Calculated properties

Within PBEsol on HSE06 geometries, the La(Zr)–F(O) pair in zirconium(IV) silicate (space group I41/amd, tetragonal) (charge +1, spin 1/2, about C1 symmetry, nucleus: Si with 4 O at 1.60 to 1.65 Å, 1.65 Å from the atom with the most spin) (remark: the defect's images may have set the spin's place) is found to have a ∫(ρ↑ − ρ↓) dV over the atom's Voronoi cell of -0.005 electrons.
The reaction O-SiH(NMe2)2* + OH → O-SiH(NMe2)(OH)* + NMe2 (ligand's substitution by a radical; following O-H* + SiH(NMe2)3 → O-SiH(NMe2)2* + HNMe2; the grafted Si is bonded to one O of the surface) on α-cristobalite SiO2(101) with 4.9 single silanols per nm² (1.63 nm² cell) was studied in r²SCAN+rVV10, where its highest occupied level of the slab relative to the vacuum level before the reaction equals -5.45 eV, its slab LUMO energy relative to vacuum before the reaction step equals -1.02 eV and its out-of-plane dipole moment change per cell from the starting surface to the transition state (outward positive) equals 0.24 e Å.
Within HSE06 ΔSCF, a Hf atom (bonded to 7 O at 2.04 to 2.29 Å; bonded to the added O; 3.1 Å into the amorphous HfO2 from the interface) at interstitial O (charge -2; 1.1 Å into the amorphous HfO2 from the interface) in a stack of amorphous HfO2 on amorphous SiO2 (remark: atoms' shifts narrowly missed their lab check; one small model of the interface; the frozen core made Hf's shifts 21% too large in test molecules) is found to have a Hf 4f chemical shift relative to the same atom in the absence of the defect of -0.94 eV.
Within CCSD(T)//ωB97X-D3(BJ), Ti(OH)2Cl2 + H2O → Ti(OH)3Cl + HCl (gas-phase protonolysis) (remark: the same calculation in ωB97M-V missed its lab check on activation energies; its basis overbinds saddles with such heavy atoms, so the barrier is probably too low) is found to have an enthalpy of the singlet transition state relative to the separated reactants at 298 K of 29.2 kJ mol⁻¹.